shorted FeCAP made of (001)-oriented Pca21 Hf0.5Zr0.5O2 and W(110) electrodes, 8 cation planes thick, ordered alloy, bcc W strained to fit the film, abrupt single-domain model, polarization counted from cubic fluorite, with Ta in place of all the outermost cations and 1/2 O added for each outermost cation at its top interface, at the bottom electrode; LDA on r2SCAN+rVV10 geometries (remark: the same calculation in r2SCAN+rVV10 missed its lab check; includes any change in the interface's bonding); ferroelectric modulation of the electron barrier height (polarisation away from minus towards the electrode) -0.37 eV
short-circuited WN(0001)/Pca2_1-Hf0.5Zr0.5O2(001)/WN(0001) heterostructure with each electrode terminated by its W plane, 8 cation layers thick, ordered alloy, NiAs-type WN strained to match the film, abrupt interfaces, single domain, polarization relative to cubic fluorite; PBEsol with a finer k-mesh on r2SCAN+rVV10 geometries (remark: the same calculation in r2SCAN+rVV10 missed its lab check; the electrode is strained by up to 7.2%; includes any change in the interface's bonding); ferroelectric modulation of the electron barrier height (polarisation away from minus towards the electrode) 0.06 eV
short-circuited TiN(111)/Al0.67Sc0.33N(0001)/TiN(111) capacitor with a wurtzite film and Ti-terminated electrodes, 8 cation planes thick, ordered alloy with zigzag chains of the rarer cation, rock-salt TiN strained to fit the film, single domain, with 1/3 N added for each outermost cation at its top interface, at the top electrode; PBEsol on r2SCAN+rVV10 geometries (remark: the same calculation in r2SCAN+rVV10 missed its lab check; the electrode is strained by up to 5.6%; an interface reacted; carriers spilled into the film in r2SCAN+rVV10, so barriers and fields reflect a pinned band edge, not the interface; includes any change in the interface's bonding); ferroelectric modulation of the electron barrier height (polarisation away from minus towards the electrode) -1.77 eV
short-circuited metal-insulator-metal stack of hexagonal wurtzite AlN(0001) with SrO-terminated SrRuO3(001) on both sides, film thickness 8 cation planes, cubic perovskite SrRuO3 electrodes strained to the film, sharp interfaces, single domain; RPBE on r2SCAN+rVV10 geometries (remark: the same calculation in r2SCAN+rVV10 missed its lab check; an electrode reconstructed; carriers spilled into the film in r2SCAN+rVV10, so barriers and fields reflect a pinned band edge, not the interface; includes any change in the interface's bonding); ferroelectric modulation of the electron barrier height (polarisation away from minus towards the electrode) 4.59 eV
short-circuited VN(111)/Pca2_1-ZrO2(001)/VN(111) heterostructure with each electrode terminated by its N plane, 8 cation layers, rock-salt VN strained to match the film, abrupt interfaces, single domain, polarization referenced to cubic fluorite; spin-polarized r2SCAN+rVV10 on geometries relaxed without spin (remark: the same calculation in r2SCAN+rVV10 missed its lab check; the electrode is strained by up to 5.0%; an electrode reconstructed; includes any change in the interface's bonding); ferroelectric modulation of the electron barrier height (polarisation away from minus towards the electrode) -0.51 eV
short-circuited TiN(111)/AlN(0001)/TiN(111) capacitor with a wurtzite film and Ti-terminated electrodes, sharp-interface monodomain model, 16 cation planes, TiN (NaCl prototype, Fm-3m) strained to the film's in-plane cell; spin-polarized r2SCAN+rVV10 on geometries relaxed without spin (remark: the same calculation in r2SCAN+rVV10 missed its lab check; sensitive to spin; includes any change in the interface's bonding); ferroelectric modulation of the electron barrier height (polarisation away from minus towards the electrode) -0.20 eV
a shorted capacitor of wurtzite Al0.67Sc0.33N (0001) between Co-ended CoAl(001) electrodes, 8 cation planes thick, ordered alloy with zigzag chains of the rarer cation, CsCl-type CoAl strained to fit the film, abrupt single-domain model; spin-polarized r2SCAN+rVV10 on geometries relaxed without spin (remark: the same calculation in r2SCAN+rVV10 missed its lab check; sensitive to spin; includes any change in the interface's bonding); ferroelectric modulation of the electron barrier height (polarisation away from minus towards the electrode) 0.92 eV
a shorted capacitor of polar (Pca21) ZrO2 (001) between W(110) electrodes, 6 cation planes thick, bcc W strained to fit the film, abrupt single-domain model, polarization counted from cubic fluorite; r2SCAN+rVV10 (remark: this method missed its lab check; the film is so thin that its interfaces distort its middle; includes any change in the interface's bonding); ferroelectric modulation of the electron barrier height (polarisation away from minus towards the electrode) -0.15 eV; change in electron Schottky barrier height on polarization reversal, scaled to a thick film (P away from minus toward the electrode) -0.14 eV; screening length λ_eff -0.012 Å
short-circuited TiN(111)/Pca2_1-Hf0.5Zr0.5O2(001)/TiN(111) heterostructure with each electrode terminated by its Ti plane, 8 cation planes thick, ordered alloy, at -1% biaxial strain, rock-salt TiN strained to fit the film, abrupt single-domain model, polarization counted from cubic fluorite; TASK on r2SCAN+rVV10 geometries (remark: the same calculation in r2SCAN+rVV10 missed its lab check; includes any change in the interface's bonding); ferroelectric modulation of the electron barrier height (polarisation away from minus towards the electrode) 0.15 eV
short-circuited MoN(0001)/Pca2_1-Hf0.5Zr0.5O2(111)/MoN(0001) heterostructure with each electrode terminated by its N plane, 6 cation layers thick, ordered alloy, NiAs-type MoN strained to match the film, abrupt interfaces, single domain, polarization relative to cubic fluorite; RPBE on r2SCAN+rVV10 geometries (remark: the same calculation in r2SCAN+rVV10 missed its lab check; the electrode is strained by up to 5.4%; an electrode reconstructed; includes any change in the interface's bonding); ferroelectric modulation of the electron barrier height (polarisation away from minus towards the electrode) 0.23 eV
w-GaN(0001) parallel-plate capacitor (WSi2(110) plates, shorted, V = 0), 8 cation planes thick, tetragonal WSi2 strained to fit the film, abrupt single-domain model; r2SCAN+rVV10 (remark: this method missed its lab check; the electrode is strained by up to 6.1%; an electrode reconstructed; includes any change in the interface's bonding); ferroelectric modulation of the electron barrier height (polarisation away from minus towards the electrode) -0.92 eV; change in electron Schottky barrier height on polarization reversal, scaled to a thick film (P away from minus toward the electrode) -0.89 eV; screening length λ_eff -0.029 Å
wurtzite Al0.67Sc0.33N(0001) capacitor with short-circuited Pt(110) electrodes, 8-cation-layer monodomain film, zigzag-chain ordering of the minority cation, abrupt interfaces, face-centered cubic platinum strained to match; LDA on r2SCAN+rVV10 geometries (remark: the same calculation in r2SCAN+rVV10 missed its lab check; the electrode is strained by up to 6.5%; includes any change in the interface's bonding); ferroelectric modulation of the electron barrier height (polarisation away from minus towards the electrode) 0.15 eV
a shorted capacitor of polar (Pca21) ZrO2 (111) between N-ended WN(0001) electrodes, 6 cation planes thick, NiAs-type WN strained to fit the film, abrupt single-domain model, polarization counted from cubic fluorite; PBEsol on r2SCAN+rVV10 geometries (remark: the same calculation in r2SCAN+rVV10 missed its lab check; an electrode reconstructed; includes any change in the interface's bonding); ferroelectric modulation of the electron barrier height (polarisation away from minus towards the electrode) 0.81 eV
short-circuited TaC(111)/Pca2_1-Hf0.5Zr0.5O2(001)/TaC(111) heterostructure with each electrode terminated by its C plane, 8 cation planes thick, ordered alloy, rock-salt TaC strained to fit the film, single domain, polarization counted from cubic fluorite; RPBE on r2SCAN+rVV10 geometries (remark: the same calculation in r2SCAN+rVV10 missed its lab check; an electrode reconstructed; an interface reacted; includes any change in the interface's bonding); ferroelectric modulation of the electron barrier height (polarisation away from minus towards the electrode) -0.19 eV
short-circuited SrVO3(001)/HfO2(001)/SrVO3(001) capacitor with a polar Pca2_1 film and VO2-terminated electrodes, 8 cation planes thick, cubic perovskite SrVO3 strained to fit the film, abrupt single-domain model, polarization counted from cubic fluorite; spin-polarized r2SCAN+rVV10 on geometries relaxed without spin (remark: the same calculation in r2SCAN+rVV10 missed its lab check; the electrode is strained by up to 7.2%; an electrode reconstructed; sensitive to spin; includes any change in the interface's bonding); ferroelectric modulation of the electron barrier height (polarisation away from minus towards the electrode) -0.72 eV
a shorted capacitor of tetragonal (P4mm) KNbO3 (001) between Al(001) electrodes, 17 cation planes thick, ending in KO, fcc Al strained to fit the film, abrupt single-domain model; TASK on r2SCAN+rVV10 geometries (remark: the same calculation in r2SCAN+rVV10 missed its lab check; an electrode reconstructed; sensitive to the k-mesh; carriers spilled into the film in r2SCAN+rVV10, so barriers and fields reflect a pinned band edge, not the interface; includes any change in the interface's bonding); ferroelectric modulation of the electron barrier height (polarisation away from minus towards the electrode) 0.27 eV
wurtzite Al0.67Sc0.33N(0001) capacitor with short-circuited Al(111) electrodes, 8 cation planes thick, ordered alloy with zigzag chains of the rarer cation, fcc Al strained to fit the film, abrupt single-domain model, with 1/3 N added for each outermost cation at its top interface, at the bottom electrode; LDA on r2SCAN+rVV10 geometries (remark: the same calculation in r2SCAN+rVV10 missed its lab check; an electrode reconstructed; includes any change in the interface's bonding); ferroelectric modulation of the electron barrier height (polarisation away from minus towards the electrode) -0.21 eV
short-circuited TaN(111)/Al0.75Sc0.25N(0001)/TaN(111) capacitor with a wurtzite film and Ta-terminated electrodes, 8 cation layers thick, ordered alloy with minority cations in zigzag chains, rock-salt TaN strained to match the film, abrupt interfaces, single domain; TASK on r2SCAN+rVV10 geometries (remark: the same calculation in r2SCAN+rVV10 missed its lab check; an electrode reconstructed; includes any change in the interface's bonding); ferroelectric modulation of the electron barrier height (polarisation away from minus towards the electrode) -0.30 eV
shorted MIM structure with ruthenium-terminated RuAl(001) plates and a (001)-oriented P4mm PbTiO3 insulator, 17 cation layers, PbO-terminated, CsCl-type RuAl strained to match the film, abrupt interfaces, single domain; spin-polarized r2SCAN+rVV10 on geometries relaxed without spin (remark: the same calculation in r2SCAN+rVV10 missed its lab check; the electrode is strained by up to 8.0%; includes any change in the interface's bonding); ferroelectric modulation of the electron barrier height (polarisation away from minus towards the electrode) -0.22 eV
tetragonal BaTiO3(001) film (space group P4mm) between two short-circuited SrO-terminated SrRuO3(001) electrodes, TiO2-terminated film of 13 cation planes, cubic perovskite SrRuO3 electrodes coherently strained to the film, sharp interfaces, monodomain; RPBE on r2SCAN+rVV10 geometries (remark: the same calculation in r2SCAN+rVV10 missed its lab check; includes any change in the interface's bonding); ferroelectric modulation of the electron barrier height (polarisation away from minus towards the electrode) 0.51 eV
short-circuited ZrN(111)/Pca2_1-Hf0.5Zr0.5O2(001)/ZrN(111) heterostructure with each electrode terminated by its Zr plane, single-domain ordered-alloy slab with 8 cation planes, rock-salt-structured ZrN strained to match it, abrupt contacts, P = 0 for cubic fluorite; PBEsol with a finer k-mesh on r2SCAN+rVV10 geometries (remark: the same calculation in r2SCAN+rVV10 missed its lab check; the electrode is strained by up to 6.7%; a band edge is near the Fermi level in r2SCAN+rVV10, so carriers may spill into the film; includes any change in the interface's bonding); ferroelectric modulation of the electron barrier height (polarisation away from minus towards the electrode) 0.56 eV
short-circuited MoN(0001)/Pca2_1-ZrO2(111)/MoN(0001) heterostructure with each electrode terminated by its N plane, single-domain film of 6 cation layers, sharp interfaces, MoN (NiAs structure) strained to the film lattice, P relative to cubic fluorite; RPBE on r2SCAN+rVV10 geometries (remark: the same calculation in r2SCAN+rVV10 missed its lab check; an electrode reconstructed; includes any change in the interface's bonding); ferroelectric modulation of the electron barrier height (polarisation away from minus towards the electrode) 0.26 eV
wurtzite AlN(0001) sandwiched between short-circuited B-terminated TiB2(0001) electrodes, thickness = 8 cation planes, misfit strain applied to the AlB2-type TiB2 electrodes, abrupt interfaces and a single domain assumed; TASK on r2SCAN+rVV10 geometries (remark: the same calculation in r2SCAN+rVV10 missed its lab check; includes any change in the interface's bonding); ferroelectric modulation of the electron barrier height (polarisation away from minus towards the electrode) -1.34 eV
shorted FeCAP made of (111)-oriented Pca21 Hf0.5Zr0.5O2 and Ru(0001) electrodes, 6 cation planes thick, ordered alloy, hcp Ru strained to fit the film, abrupt single-domain model, polarization counted from cubic fluorite, with 1 O added for each outermost cation at its top interface, at the bottom electrode; PBEsol on r2SCAN+rVV10 geometries (remark: the same calculation in r2SCAN+rVV10 missed its lab check; includes any change in the interface's bonding); ferroelectric modulation of the electron barrier height (polarisation away from minus towards the electrode) -0.15 eV